{"formula": "GaPt2Sc", "sg": "P63/mmc, No. 194", "xc": "DFT-r2SCAN", "density of states within about 0.2 eV of the Fermi level [states/eV per atom]": 0.555}